bare NiSi (010) substrate (Pnma axes, b < a, c), surface Si atom (bonded to 4 Ni, and to Ga of the adsorbate; 0.1 Å above the adsorbate-free surface's top heavy atom) beside reacted GaMe3 (split into CH3Ga (on Ni and Si) and 2 × CH3 (on Si)), areal coverage of 0.89 per square nanometer / r²SCAN ΔSCF on r²SCAN+rVV10 geometries (remark: its lab check passed, but had no case like this; the thin slab distorts; the surface is metastable, as it has a lower form; other products may be lower) / Fermi-referenced Si 2p3/2 XPS binding energy calibrated to a single measured peak: 98.96 eV / silicon 2p3/2 core-electron binding energy shift (ΔCEBE) from the same level in the substrate: -0.61 eV / initial-state contribution to the substrate-referenced silicon 2p3/2 binding-energy shift: -0.45 eV / Si 2p3/2 final-state shift vs. the substrate line: -0.16 eV
reaction MoO2I2(g) + 3/2 N2H4(g) → Mo(s) + 3/2 N2(g) + 2 H2O(g) + 2 HI(g) / optB88-vdW//rev-vdW-DF2 (remark: this method missed its lab check, putting depositions too far uphill) / electronic reaction energy ΔE_r: 0.41 eV / free energy of reaction, ΔG_r, at 200 °C and a partial pressure of 1 bar for each gas: -1.94 eV / free energy of reaction, ΔG_r, at 300 °C and a partial pressure of 1 bar for each gas: -2.34 eV / free energy of reaction, ΔG_r, at 400 °C and a partial pressure of 1 bar for each gas: -2.74 eV
amorphous In-Zn oxide (In:Zn = 1:1), In atom (bonded to 5 O; 3.19 Å from the defect) at an O vacancy holding one H (charge +1; as H on metal; the missing O was bonded to 4 In; nearest metals In at 2.1 Å, In at 2.2 Å, In at 2.8 Å, Zn at 3.2 Å and In at 3.2 Å) / HSE06 on r²SCAN geometries (remark: such values missed their lab check, which had only other elements; a learned potential made the glass; includes a lasting rearrangement of the glass) / QCC C_Q for In-115: 241 MHz
gaseous TiF4, name: titanium tetrafluoride / CCSD(T)//ωB97X-D3(BJ) / IE_v: 15.54 eV
isolated O adatom on an unsupported 1T-ZrS₂ monolayer / r²SCAN+rVV10 (remark: the same atoms are lower as another defect; not checked against measurements) / uncharged-defect formation energy (μ from O₂ gas): -0.58 eV
Y-substituted wurtzite GaN (50% cation-site substitution), zero stress, single Ga₂₄Y₂₄N₄₈ SQS, monodomain state / HSE06 (remark: the same calculation in r2SCAN+rVV10 missed its lab check) / piezoelectric tensor component d33: 39.5 pm/V / piezoelectric tensor component d31: -17.0 pm/V / piezoelectric tensor component d15: -2.2 pm/V / d33,f of a substrate-clamped film along the c axis: 15.67 pm/V
amorphous InGaZnO₄ generated with a cooling rate of 3 K/ps, O atom (bonded to 1 In and 2 Zn; 2.99 Å from the defect) at interstitial H (charge -1; as H on metal; nearest metals Zn at 1.8 Å, In at 2.0 Å, In at 2.4 Å, Ga at 2.7 Å and Ga at 2.7 Å) / LAK on r²SCAN geometries (remark: such values missed their lab check; a learned potential made the glass; usually not the lowest form at this charge) / ¹⁷O quadrupole coupling constant (C_Q): 3.27 MHz
vacuum-separated HfO₂ (011) slab containing 8 cation planes and constructed from the non-centrosymmetric orthorhombic structure (space group Pca2_1), polar axis c, in-plane lattice relaxed, with areas as cut, with 1 × (OH⁻ added on the positive face and H⁺ added on the negative face) per 37 Å² cell / one-shot HSE06 on r²SCAN+rVV10 orbitals and geometries (remark: not checked against measurements) / surface energy γ (mean of both faces, relative to the crystal and free H2O at 0 K): 1.10 J/m² / total energy referenced to the bulk monoclinic (P21/c) crystal and isolated H₂O molecules at T = 0 K: 390.9 meV per cation / bulk energy of the parent phase with respect to monoclinic P21/c bulk: 71.9 meV per cation
Kr + Tc system (two neutral atoms in free space), zero of energy at infinitely separated atoms, lowest electronic state obtained / scalar-relativistic PBE0 (remark: not checked against measurements) / potential energy of interaction with the atoms 0.7 Å apart: 751.3 eV / potential energy of interaction with the atoms 0.8 Å apart: 470.9 eV / potential energy of interaction with the atoms 0.9 Å apart: 300.7 eV / potential energy of interaction with the atoms 1 Å apart: 192.7 eV / potential energy of interaction with the atoms 1.1 Å apart: 124.1 eV / potential energy of interaction with the atoms 1.2 Å apart: 81.28 eV
amorphous Si₅₂N₅₆H₁₆ (a model of Si-rich SiN:H at 13 at.% H concentration), reaction Si-N + H2O → Si-OH + H-N of one molecule with one Si-N bond, at one 1.73 Å bond picked as typical, with the attacked Si bonded to 1 H, 2 N and 1 Si, and the leaving N to 3 Si at angles of 108° and 127° to the bond / r²SCAN+rVV10 (remark: the glass is a bond-switching model; other bonds change too) / ΔZPE of the pre-reaction complex (vs. free molecule + bare glass): 0.12 eV
ordered Hf₀.₅Zr₀.₅O₂ (Pc), Ga replacing Hf, polar orthorhombic phase, Hf and Zr in alternate (001) planes, charge 0, spin 1/2, about C1 symmetry, nucleus: Zr with 7 O at 2.01 to 2.36 Å, 2.36 Å from the atom with the most spin / PBEsol on HSE06 geometries (remark: a lower, rearranged state exists; the isotropic part lacks core polarization) / anisotropic component (A∥ − A_iso)/2 of the ⁹¹Zr hyperfine tensor: 0.33 MHz
BF₃ adsorbed on Ru(0001) precovered with 1 ML H in fcc hollows, not dissociated, surface concentration 0.99E14 cm-2 / rev-vdW-DF2 (remark: not checked against measurements) / adsorption energy, defined as E(adsorbate/surface) − E(surface) − E(free adsorbate): -0.18 eV
aqueous conversion of [VO(H3SiO4)(OH)(H2O)3]⁺ (distorted octahedral, singlet, ligand bound by 1 O, protonated at O ×3) to [VO(H3SiO4)(OH)(H2O)2]⁺ (square pyramidal, singlet, ligand bound by 1 O, protonated at O ×3), balanced by liquid water; ligand, in any protonation state: silicate / LC-ωPBE-D3(BJ)/SMD//B3LYP-D4 with no outer waters (remark: not checked against measurements) / ΔG⦵ at 25 °C: 7.8 kJ mol⁻¹
low quartz (silica), interstitial Na atom adjacent to Zr replacing Si, net charge +1 e / r²SCAN / Bader charge of one O atom 1.4 Å from the defect center: -1.48 e / Bader charge of one O atom 1.5 Å from the defect center: -1.49 e / Bader charge of one Si atom 2.8 Å from the defect center: 3.24 e / Bader charge of one O atom 2.9 Å from the defect center: -1.44 e / Bader charge of one O atom 3.1 Å from the defect center: -1.44 e / Bader charge of one O atom 3.3 Å from the defect center: -1.64 e
substitutional Al on the Ti site at the 180° domain wall lying in the (100) plane of tetragonal BaTiO₃, coherently strained on SrTiO₃, defect in the -1 charge state at (0.5, 0.5, 0.5) of the non-polar reference cell, areal defect density on the wall 1/65 Å⁻², flat-wall migration / r²SCAN+rVV10 (remark: not checked against measurements; uncorrected for its images' field, which can attract the wall) / domain-wall step barrier through the defect, easier direction: 0.184 eV / migration barrier for the domain-wall step through the defect, harder direction: 0.184 eV / overall energy barrier for the domain wall to pass the defect, easier direction: 0.304 eV / overall activation energy for the domain wall to cross the defect, harder direction: 0.304 eV
β-Si3N4(0001) with 6.0 NH2 and 6.0 NH per nm², etch step (*N)2SiF2 + HCOOH(g) → (*N)SiF2(OCHO) + *NH (HCOOH breaking the Si-N back bond; once the site has reacted with 1 HF; the site also has a dative bond to *NH2), 1.50 nm² cell / r²SCAN+rVV10 / ΔZPE‡ (relative to the adsorbed state): 0.04 eV / change in zero-point energy from the separated reactants to the transition state: 0.08 eV / ZPE correction to the reactant adsorption energy: 0.04 eV